compound & symmetry & case & theory & remark & result \\
\hline
CsTlF₃ & Fm3̄m, #225 & biaxial ε∥ = +2%, (001) plane & DFT-LDA & - & strain energy 3.816 meV/atom; average in-plane stress (σxx + σyy)/2 (tensile > 0) 1.820 GPa \\
LaLuO₃ & P2₁/m, #11 & biaxial ε∥ = +1.2%, (100) plane & GGA-PBEsol & - & strain energy 2.838 meV/atom; average in-plane stress (σxx + σyy)/2 (tensile > 0) 2.814 GPa \\
Hf₂W₂AlC₃ & P3̄m1, #164 & biaxial ε∥ = -3%, (0001) plane & SevenNet-l3i5 (machine-learned potential) & - & strain energy 18.28 meV/atom; average in-plane stress (σxx + σyy)/2 (tensile > 0) -7.292 GPa \\
hexagonal GaP & - & biaxial ε∥ = +1%, (0001) plane & GFN1-xTB (tight binding) & - & strain energy 2.141 meV/atom; average in-plane stress (σxx + σyy)/2 (tensile > 0) 1.492 GPa \\
spinel LiTi₂O₄ & - & biaxial ε∥ = +0.75%, (001) plane & MACE-MPA-0 (machine-learned potential) & - & strain energy 0.698 meV/atom; average in-plane stress (σxx + σyy)/2 (tensile > 0) 1.378 GPa \\
Mg₆CdZnSe₈ & Cmmm, #65 & biaxial ε∥ = -1%, (100) plane & CHGNet 0.3.0 (machine-learned potential) & - & strain energy 1.100 meV/atom; average in-plane stress (σxx + σyy)/2 (tensile > 0) -0.831 GPa \\
Ag₃CuI₄ & P4̄3m, #215 & +2.4% equibiaxial strain in (110), other strain components zero & HSE03 & doubtful: it includes the strain energy of another functional's geometry & strain energy 5.821 meV/atom \\
W₂MoSi₆ & C222, #21 & uniaxially strained by -1.5% along [001] & optB88-vdW & - & strain energy 3.140 meV/atom; applied uniaxial stress (σ > 0 for tension) -4.944 GPa \\
Mg₂H₂O₃ & - & isolated sheet, in-plane εxx = εyy = +0.75% & PET-OMat-S+D3(BJ) (machine-learned potential) & - & strain energy 0.846 meV/atom; mean normal membrane stress (tension positive) 1.491 N/m \\
Nb₄VC₂N₃ & Cm, #8 & biaxial ε∥ = -3%, (001) plane & PET-OMat-S (machine-learned potential) & - & strain energy 33.54 meV/atom; average in-plane stress (σxx + σyy)/2 (tensile > 0) -17.00 GPa \\
Ba₂SrTi₃O₉ & Amm2, #38 & biaxial ε∥ = +2.4%, (001) plane & GGA-PBEsol & - & strain energy 14.71 meV/atom; average in-plane stress (σxx + σyy)/2 (tensile > 0) 7.633 GPa \\
Co3NiSi8 & Cmmm & +1.6% biaxial strain in the (001) plane & PET-MAD-S 1.6 (machine-learned potential) & - & strain energy 5.590 meV/atom; average in-plane stress (σxx + σyy)/2 (tensile > 0) 4.285 GPa \\